Task: estimate the ωB97M-V (Psi4) result for H3Si–Br bond insertion by SiH(NH2).
Answer: binding energy of the complex 10.49 kJ/mol

Task: estimate the CCSD(T) at the basis limit result for the insertion of InCl into the H3Si–PH2 bond.
Answer: binding energy of the complex 22.05 kJ/mol, insertion barrier 162.93 kJ/mol and reaction energy 9.28 kJ/mol